Formula  Symmetry  System  Method  Remark  Energy of formation [eV]
InGaN2  Cc  neutral nitrogen vacancy defect (Vac_N) (site 2 of 4), 32-atom cell, from the pure elements  HSE06 hybrid DFT  doubtful: it includes the strain energy of another functional's geometry  3.1
BaCaLa  P4/nmm  neutral calcium antisite on the lanthanum site (Ca_La), 24-atom cell, from the pure elements  AM05  doubtful: it includes the strain energy of another functional's geometry  0.1
CdZnIn4O8  R3m  neutral cadmium antisite on the zinc site (Cd_Zn), 56-atom cell, from the pure elements  r2SCAN meta-GGA  -  0.7
HgGa2S2Se2  C2  neutral interstitial lithium (Li_i), 35-atom cell, from the pure elements  DFT (PBEsol)  -  -0.9
CaPtPdGa2  P4/nmm  neutral gallium antisite on the palladium site (Ga_Pd), 30-atom cell, from the pure elements  HSE06 hybrid DFT  doubtful: it includes the strain energy of another functional's geometry  1.4
TiNbCo4  C2/m  neutral interstitial nitrogen (N_i), 36-atom cell, from the pure elements  SOGGA  doubtful: it includes the strain energy of another functional's geometry  -0.7
CaLaNi4Ge2  P-6m2  neutral lanthanum self-interstitial (La_i), 32-atom cell, from the pure elements  HSE06 hybrid DFT  doubtful: it includes the strain energy of another functional's geometry  2.1
Pd5Al3  P63/mcm  neutral palladium vacancy defect (Vac_Pd) (8-fold site), 32-atom cell, Al-rich  r2SCAN meta-GGA  -  0.2
La2Ru2Zn  C2/m  neutral lanthanum antisite on the ruthenium site (La_Ru), 30-atom cell, from the pure elements  r2SCAN meta-GGA  -  1.1
TiSnTaS6  Cm  neutral sulfur vacancy defect (Vac_S) (next to 2 Sn and 1 Ti), 27-atom cell, from the pure elements  rVV10  -  1.0
In4Al2NP5  Pm  neutral Al-on-P antisite (site 1 of 5), 24-atom cell, from the pure elements  r²SCAN+D3(BJ)  doubtful  3.8
SnGe5Si2  Amm2  neutral germanium vacancy defect (Vac_Ge) (site 3 of 4), 32-atom cell, from the pure elements  SCAN+rVV10  doubtful: it includes the strain energy of another functional's geometry  1.6
Mg2ZnSb2  P3m1  neutral zinc vacancy defect (Vac_Zn), 45-atom cell, from the pure elements  DFT (PBEsol)  -  0.6
Ti3Ni3Ge2Si  P-62m  neutral Si-on-Ni antisite, 27-atom cell, from the pure elements  r2SCAN meta-GGA  -  1.1
Ga3Al2P4Sb  Imm2  neutral phosphorus antisite on the gallium site (P_Ga) (site 1 of 3), 50-atom cell, from the pure elements  OFR2  doubtful: it includes the strain energy of another functional's geometry  2.7
HfNbTi3C5  R3m  neutral interstitial hydrogen (H_i), 40-atom cell, from the pure elements  r²SCAN+rVV10  -  0.8
Ba3Se2Po  P-3m1  neutral Se-on-Po antisite, 24-atom cell, from the pure elements  optB88-vdW  doubtful: it includes the strain energy of another functional's geometry  -1.0
Sn6GeSi3  R3m  neutral Sn vacancy (site 1 of 6), 30-atom cell, from the pure elements  HSE06 hybrid DFT  doubtful: it includes the strain energy of another functional's geometry  3.2
Ga8P5As3  P3m1  neutral gallium vacancy defect (Vac_Ga) (site 2 of 8), 48-atom cell, from the pure elements  DFT (PBEsol)  doubtful  4.1
Y6Si2SbTe3  P-1  neutral tellurium vacancy defect (Vac_Te) (site 2 of 2), 36-atom cell, from the pure elements  r2SCAN meta-GGA  -  4.3
HfNb2VC4  I4/mmm  neutral niobium antisite on the hafnium site (Nb_Hf), 32-atom cell, from the pure elements  HSE06 hybrid DFT  doubtful: it includes the strain energy of another functional's geometry  0.6
LaTaN2O  Pmc21  neutral nitrogen vacancy defect (Vac_N) (5-fold site), 40-atom cell, from the pure elements  r2SCAN meta-GGA  -  3.8
BaSrZnAl  R3m  neutral interstitial oxygen (O_i), 28-atom cell, from the pure elements  SevenNet-0 (machine-learned potential)  -  -4.8
Y8CP3S4  R-3m  neutral yttrium self-interstitial (Y_i), 32-atom cell, from the pure elements  HSE06 hybrid DFT  doubtful: it includes the strain energy of another functional's geometry  5.4
Sn5S6Se4  P-3m1  neutral S vacancy (site 1 of 3), 45-atom cell, from the pure elements  r²SCAN+D3(BJ)  -  1.8
RhNiAl2  P4/mmm  neutral aluminum antisite on the nickel site (Al_Ni) (next to 8 Al, 1 Ni and 5 Rh), 24-atom cell, from the pure elements  MACE-MPA-0 (machine-learned potential)  -  1.5
W2TiVO8  P2/m  neutral oxygen vacancy defect (Va_O) (next to 2 V and 1 W), 24-atom cell, from the pure elements  r²SCAN+D3(BJ)  not the ground state  6.1
TiMo6Al  C2/m  neutral molybdenum vacancy defect (Vac_Mo) (next to 3 Al, 10 Mo and 1 Ti), 24-atom cell, from the pure elements  MS1  doubtful: it includes the strain energy of another functional's geometry  3.2
Mg2Sc6C  Fm-3m  neutral magnesium vacancy defect (Vac_Mg), 36-atom cell, from the pure elements  DFT-LDA  doubtful: it includes the strain energy of another functional's geometry  2.4
Mg2Cd2Se3Te  Cm  neutral cadmium vacancy defect (Vac_Cd) (next to 2 Se and 2 Te), 32-atom cell, from the pure elements  rVV10  doubtful: it includes the strain energy of another functional's geometry  2.4
CsK3Au2Sb2  Pm  neutral gold antisite on the potassium site (Au_K) (site 3 of 3), 32-atom cell, from the pure elements  r2SCAN meta-GGA  -  0.7
Rh3PtAl4  P4/mmm  neutral rhodium antisite on the aluminum site (Rh_Al) (next to 8 Rh), 32-atom cell, from the pure elements  DFT (PBEsol)  -  2.9